Calculated properties

HSE06 ΔSCF on r2SCAN geometries gives a Mg-for-Cu substitution in cubic Cu2O (space group Pn-3m, No. 224) (charge +1, atom: Cu with 2 O at 2.03 to 2.04 Å and 4 Cu at 2.32 to 2.62 Å, 2.8 Å from the defect) (remark: such values missed their lab check, which had only other elements) an EB(Cu 2p) − EB(Cu 2p, perfect crystal) of 0.58 eV.